Computed values

BH$_2$F(a) → BH$_2$(a) + F(a) on the Rh(100) facet / harmonic transition-state theory on rev-vdW-DF2 (remark: this method missed its lab check on barriers; the path may rise further; only an estimate, as no saddle converged; further bonds break past the saddle) / lg(k$_{fwd}$/s⁻¹) at 200 °C 12.0 / lg(k$_{fwd}$/s⁻¹) at 300 °C 12.0 / lg(k$_{fwd}$/s⁻¹) at 400 °C 12.1 / log10 of the backward rate constant in site⁻¹ s⁻¹ at 300 °C and unit coverages 1.3 / log10 of the reaction probability per incident gas molecule at 300 °C -0.9
Si diffusion into the Nb(110) surface, 1.6 Si atoms/nm², from the most stable surface site to the most stable site 2.15–4.3 Å below the surface / rev-vdW-DF2 (remark: not checked against measurements; a lower route may have been missed; the saddle leads to a state with a displaced host atom) / E$_a$ (overall, without ZPE) 3.53 eV / ZPE correction to E$_a$ 0.01 eV / attempt frequency at 300 °C 2.3e+12 s⁻¹
cubic AlOs in Pm$\bar{3}$m, #221, diffusion of interstitial Br / RPBE on rescaled r2SCAN geometries (remark: not checked against measurements; the small cell strains the interstitial, raising its energy; the small cell strains the saddle, raising its energy) / migration barrier for 3D diffusion without ZPE correction 0.89 eV / migration energy E$_m$ for three-dimensional diffusion including r2SCAN ZPE 0.88 eV
an O vacancy with added F near the interface of nitrided SiO2 on the polar faces of 4H-SiC, 0.6 Å into the amorphous SiO2 from interface 2, the C face, (000-1), of 4H-SiC against nitrided SiO2 / TASK (remark: one site in one model; shallow levels aren't counted; its depth differs with its charge) / most stable charge state when E$_F$ lies at the CBM of 4H-SiC -1 e
m-O$_2$Zr, Cl–Sc defect pair (Cl$_{O}$–Sc$_{Zr}$), charge state +2, 3-fold coordinated O site, C1 symmetry / RPBE at r2SCAN's lattice / Cl-O bond distance at the defect site 1.774 angstrom
hexagonal CW in P$\bar{6}$m2, #187, platinum impurity atoms dissolved, chemical-potential range limited by precipitation of the pure elements or by vacancies forming spontaneously, without other compounds as competing phases / optB86b-vdW on r2SCAN geometries (remark: the same calculation in r2SCAN missed its lab check; this route is in doubt) / Q (V_C mechanism, equilibrium, W-rich, from the most stable site) 9.24 eV / equilibrium E$_a$ for C-vacancy-assisted diffusion from the ground-state site, C-rich 10.71 eV
transition state of the gas-phase ligand exchange PtH2(CH3)Cp + SiH4 → PtH3Cp + SiH3CH3, singlet PES / ωB97X-D3(BJ) / d(Pt–C) of the breaking bond 2.25 angstrom / MBO of the breaking Pt–C bond 0.51 / d(Si–H) of the breaking bond 1.82 angstrom / MBO of the breaking Si–H bond 0.41 / forming Pt–H bond length 1.68 angstrom / Mayer bond order of the forming Pt-H bond 0.48
Ru(C6H6)(chd) adsorbed on Ru(10-15) precovered with 1.2 chd per nm², 1.69 nm² cell, chd: 1,3-cyclohexadiene / optB88-vdW//rev-vdW-DF2 (remark: the same calculation in rev-vdW-DF2 missed its lab check on clean surfaces; an adsorbate's ring lies on the surface, and has nearly left its metal) / binding energy to the surface (negative if bound) -3.07 eV
amorphous mixed oxide of indium, gallium and zinc in the atomic proportions 10:1:1, O atom (neighbours Ga at 1.86 Å (which has 4 O), In at 2.03 Å (5 O), In at 2.10 Å (6 O)), quenched structure 7, no defects, broadening of 1 eV, energy axis shifted so the ZnO peak matches experiment / r2SCAN with a full core hole (remark: not checked against measurements; a learned potential made the glass) / σ$_{peak}$ (O K-edge absorption, 1st of 2 peaks) 0.78 Mb / cross section at the 2nd of 2 maxima in the O K-edge NEXAFS 1.12 Mb
baddeleyite-type HfO$_2$, Si–vacancy defect pair (Si$_{Hf}$–V$_{O}$), 3-fold Hf-coordinated O site, mean distance 2.08 Å, total magnetic moment 0 μB for q = -2 and 1 μB for q = -3, metastable configuration for q = -2 / DFT (r2SCAN) (remark: it has rearranged away from the named sites; one charge is never the lowest (negative U); such barriers missed their lab check, and real ones can be far lower) / classical electron capture barrier at charge -2 from the configuration coordinate diagram 0.24 eV
BaF2 in Fm-3m, fluorite-type structure, in tension along [111], other stresses relaxed / DFT (r2SCAN) / elastic strain energy per atom under a tensile strain of 15% 70.3 meV/atom / elastic strain energy per atom under a tensile strain of 17.5% 88.0 meV/atom / elastic strain energy per atom under a tensile strain of 20% 105.0 meV/atom
amorphous In-Ga-Zn oxide (In:Ga:Zn = 1:2:1), O atom (neighbours Ga at 1.88 Å (which has 4 O), Zn at 2.00 Å (4 O), Zn at 2.06 Å (4 O), In at 2.37 Å (7 O)), defect-free, quenched sample 5 / DFT (r2SCAN) (remark: not checked against measurements; a learned potential made the glass) / initial-state O 1s binding energy relative to the average for oxygen in the defect-free film -0.11 eV
amorphous GaZnO_x (Ga/Zn = 1/1), Ga atom (bonded to 4 O; 3.67 Å from the defect) at an O vacancy (charge 0; the missing O was bonded to 1 Ga and 2 Zn; nearest metals Ga at 1.4 Å, Zn at 1.5 Å, Zn at 1.8 Å, Ga at 3.3 Å and Ga at 3.4 Å) / HSE06 on r2SCAN geometries (remark: such values missed their lab check; a learned potential made the glass) / ⁷¹Ga QCC (C_Q) -13.4 MHz
Zn(C$_2$H$_5$)$_2$ on Mo(110) with 2.9 preadsorbed (CH$_3$)$_3$CN per nm², periodic surface cell of 1.75 square nanometres / r2SCAN+rVV10//rev-vdW-DF2 (remark: the same calculation in rev-vdW-DF2 missed its lab check on clean surfaces; an adsorbed state may be short-lived; only a state on top of the layer, and a chemisorbed one may have been missed; it may split as it lands) / binding energy to the surface (negative if bound) -0.46 eV
gaseous GaMe2(NH3), name: amminedimethylgallium / binary-encounter-Bethe (BEB) theory on G0W0 levels//ωB97X-D3(BJ) (remark: not checked against measurements) / total electron impact ionisation cross-section at 50 eV 13.7 Å² / total electron impact ionisation cross-section at 70 eV 14.2 Å² / total electron impact ionisation cross-section at 100 eV 13.6 Å² / total electron impact ionisation cross-section at 200 eV 10.8 Å² / total electron impact ionisation cross-section at 500 eV 6.53 Å² / total electron impact ionisation cross-section at 1000 eV 4.05 Å²
amorphous mixed oxide of indium, gallium and zinc in the atomic proportions 3:1:1, O atom (bonded to 2 In and 1 Ga; 3.08 Å from the defect) at an O vacancy with one H 2.9 Å away (charge -1; as H on metal; the missing O was bonded to 2 In, 1 Ga and 1 Zn; the metals nearest to the vacant site are Ga at 1.4 Å, In at 2.0 Å, In at 2.2 Å, Zn at 2.4 Å and Ga at 3.2 Å) / LAK on r2SCAN geometries (remark: such values missed their lab check; a learned potential made the glass; the structure isn't a minimum in HSE06; it may ionize in a larger cell; metals trap two of the electrons, and in HSE06 such forms are almost never as stable as charge +1) / ¹⁷O quadrupolar coupling constant C_Q 4.91 MHz